DFT results

YSc2In2N5(110) surface (I4/mmm, No. 139), 4.6 Å thick layer by DFT (PBEsol) -> VBM depth below vacuum 3.65 eV
Al2InGaSe2S2 (Cm, No. 8) by HSE06+D3 (remark: doubtful: the cell and its end members may not have kept one structure) -> enthalpy of mixing ΔH_mix from the Cm end members In3GaSe2S2 and Al3GaSe2S2 -5.613 meV atom⁻¹
CaLa2RuO6 (P2_1/c, No. 14), Ag incorporated on the Ca sublattice, sublattice concentration 1/4 by DFT (PBEsol) -> calculated E_LUMO − E_HOMO 0.000 eV
La3Zn2 (I4/mmm), (101) surface, 11.0 Å film by vdW-DF3-opt2 -> calculated band-gap energy 0.00 eV
wurtz-stannite Cu2CdSiSe4, Nb incorporated on the Cd sublattice, sublattice concentration 1/4 by PBEsol+DMFT -> long-time d-shell moment in the paramagnet (maximum over sites) 1.768 μ_B, maximum equal-time d-shell moment 2.187 μ_B
A15 V3Pd (Pm-3n), In substituting for V, 1 in 24 by HSE06 hybrid DFT -> substitutional energy 0.19 eV
HgP2 (Cm, No. 8), Sb incorporated on the P sublattice (site 2 of 2), sublattice concentration 1/24 by HSE06+D3(BJ) -> substitutional energy 0.45 eV
cubic perovskite BaMoO3 (Pm-3m, No. 221), Na incorporated on the Ba sublattice, doped with 25% sodium by HISS -> DOS within ~0.4 eV of E_F 0.266 states/eV per atom